Calculated properties

NaAlSbH [R-3m, No. 166] was studied in r2SCAN meta-GGA, where its in-plane (ab) hole effective mass equals 0.35 m_e.
Within r2SCAN+rVV10, potassium thorium selenide (K2ThSe3) [C2/m, No. 12] is found to have an a-axis hole mass m_h,a of 2.6 m_e, a m*_h,b of 3.4 m_e and a m_h* (⊥ ab plane) of 8.6 m_e.
C8H16Br2S2Se [C2/c, No. 15] was studied in r2SCAN+rVV10, where its m_h* along c equals 3.7 m_e.
CdIn2Te4 [I-42m] was studied in r2SCAN+rVV10, where its in-plane (ab) hole effective mass equals 0.44 m_e and its m_h* along c equals 0.58 m_e.
Within r2SCAN meta-GGA, KHg(HF2)F4 [P-1, No. 2] is found to have a m_h* (4° from c) of 2.0 m_e and a m*_h,b of 9.5 m_e.
Within r2SCAN+rVV10, Li4TmY3Te8 [R-3m] is found to have an in-plane (ab) hole effective mass of 0.87 m_e and a m_h* along c of 0.35 m_e.
Within r2SCAN+rVV10, monoclinic Na3YCl6 [P21/c, No. 14] is found to have a hole effective mass m_h* at 4° from the (001) normal of 2.0 m_e, a hole effective mass at 4° from the a axis of 8.3 m_e and a m*_h,b of 11 m_e.
Within r2SCAN+rVV10, potassium copper rhodium bromide (KCuRhBr6) [C2, No. 5] is found to have a hole effective mass m_h* at 8° to the [10−1] axis of 5.0 m_e, a m*_h,b of 7.3 m_e and a hole effective mass m_h* at 2° to the [101] axis of 11 m_e.